Calculated properties

| formula | symmetry | system | method | remark | result |
|---|---|---|---|---|---|
| CuSnO2 | P4mm | +3% uniaxial strain along [100], other dimensions held | PBE+D3(BJ) | doubtful | ΔE vs. the undeformed cell 6.211 meV per atom |
| α-quartz SiO2 | P3221 | -1.5% biaxial strain in the (0001) plane | Tersoff (force field) | - | ΔE vs. the undeformed cell 2.040 meV per atom; average in-plane normal stress (+ tensile, − compressive) -1.593 GPa |
| orthorhombic Ag₆SnSb | Pmm2 | +1% equibiaxial strain in (001) | SevenNet-l3i5 (machine-learned potential) | - | ΔE vs. the undeformed cell 0.534 meV per atom; average in-plane normal stress (+ tensile, − compressive) 0.418 GPa |
| zinc-blende cadmium selenide | F4̄3m | +1.5% equibiaxial strain in (111) | PBE+D3(BJ) | - | ΔE vs. the undeformed cell 3.139 meV per atom; average in-plane normal stress (+ tensile, − compressive) 1.184 GPa |
| CdZnSeTe | R3m | -2.4% biaxial strain in the (10-10) plane | PBE | - | ΔE vs. the undeformed cell 8.617 meV per atom; average in-plane normal stress (+ tensile, − compressive) -1.922 GPa |
| BaSrTi2O6 | P4/mmm | -1% uniaxial strain along [001] | r²SCAN+D3(BJ) | - | ΔE vs. the undeformed cell 1.133 meV per atom; uniaxial stress (+ tensile, − compressive) -3.006 GPa |
| ordered Hf₀.₅Ti₀.₅SSe | - | 2D slab, εxx = +1.5%, other strain components zero, x ∥ shortest lattice vector | r2SCAN | - | ΔE vs. the undeformed cell 1.903 meV per atom; uniaxial stress (tension positive) 1.179 N/m |
| SnGe4Si | C2 | +1.8% shear strain between [100] and [010] | GFN1-xTB (tight binding) | - | ΔE vs. the undeformed cell 1.032 meV per atom; shearing stress (τ) 0.819 GPa |
| tetragonal NbNO | I4₁md | (001) biaxial strain, ε∥ = +3%, ε⊥ = 0 | PBEsol | - | ΔE vs. the undeformed cell 36.10 meV per atom; average in-plane normal stress (+ tensile, − compressive) 14.26 GPa |
| triclinic ScGaGeSiO₇ | P1 | -1% equibiaxial strain in (001) | MACE-MPA-0 (machine-learned potential) | - | ΔE vs. the undeformed cell 1.666 meV per atom; average in-plane normal stress (+ tensile, − compressive) -2.303 GPa |
| Pt5S7Se3 | P3m1 | -1.6% uniaxial strain along [1-100] | rev-vdW-DF2 | - | ΔE vs. the undeformed cell 2.134 meV per atom; uniaxial stress (+ tensile, − compressive) -2.228 GPa |
| monoclinic ordered Si₀.₅Ge₀.₅ | Cc | (010) biaxial strain, ε∥ = -3%, ε⊥ = 0 | GFN1-xTB (tight binding) | - | ΔE vs. the undeformed cell 26.13 meV per atom; average in-plane normal stress (+ tensile, − compressive) -6.453 GPa |
| hexagonal MoSeTe | P6₃mc | -0.5% equibiaxial strain in (0001) | PBE+D3(BJ) | - | ΔE vs. the undeformed cell 0.711 meV per atom; average in-plane normal stress (+ tensile, − compressive) -0.954 GPa |
| trigonal ordered Si₀.₅Ge₀.₂₅Sn₀.₂₅ | P3m1 | (0001) biaxial strain, ε∥ = -4.5%, ε⊥ = 0 | GFN1-xTB (tight binding) | - | ΔE vs. the undeformed cell 49.26 meV per atom; average in-plane normal stress (+ tensile, − compressive) -7.871 GPa |
| TaNb3S8 | P2/m | -1.5% biaxial strain in the (001) plane | MACE-MPA-0 (machine-learned potential) | doubtful: it relaxed to a cell whose proportions differ from the given one's by over 8% | ΔE vs. the undeformed cell 3.206 meV per atom; average in-plane normal stress (+ tensile, − compressive) -1.613 GPa |
| YCo3B2 | P6/mmm | +2% biaxial strain in the (0001) plane | PET-OMat-S (machine-learned potential) | - | ΔE vs. the undeformed cell 5.453 meV per atom; average in-plane normal stress (+ tensile, − compressive) 3.727 GPa |